First-principles data

- CdSnO3 [C2/m]: SevenNet-0 (machine-learned potential) atomic volume 14.6 Å^3/atom
- orthorhombic Ga2PAs [Pmc21]: GFN1-xTB (tight binding) atomic volume 23.2 Å^3/atom